formula & space group & system & theory & remark & result \\
\hline
VP (vanadium phosphide) & - & (10-10)-oriented film, about 8 Å thick, with Se for the outermost P & WC & - & density of states N(E) averaged over approximately E_F ± 0.2 eV 1.023 states/eV per atom; largest atomic spin magnetic moment 0.000 μ_B \\
Fe2NiPt & Pmmm & - & optB88-vdW & doubtful: it includes the strain energy of another functional's geometry & formation energy from the elements -0.12 eV per atom \\
AgIn(100) surface & C2/m & 9.8 Å film & vdW-DF-C09 & - & E_surf 0.75 J/m^2 \\
LiNaO6Ta2 & R3 & - & DFT (PBE) & - & atomic volume 12.5 Å³/atom \\